Simulation summary

We ran r²SCAN+rVV10 on interstitial C at the coincidence interface of Al3Sc(111) with two sheets of graphene (most stable site, one solute atom per 0.87 nm², matched at 3:16 surface cells, rotated by 30°, graphene strained by 1.8% and 1.8%) (remark: an idealized interface, with no sites tried inside the graphene) and found that its r_min(C–Al) measured from the solute is 2.05 Å, its r_min(C–Sc) measured from the solute is 2.13 Å, its Bader charge on the C solute atom is -3.22 e, its Hirshfeld-partitioned magnetic moment of solute C is 0.00 Bohr magnetons and its site volume of the C solute from Voronoi tessellation is 9.2 Å^3.